DFT results

monoclinic ordered Nb0.5Ta0.5VO4 (Pm); SevenNet-0 (machine-learned potential) (remark: doubtful: the cell and its end members may not have kept one structure); alloy formation enthalpy from the P2/m parent compounds NbV3O8 and NbTa3O8: -122.5 meV/atom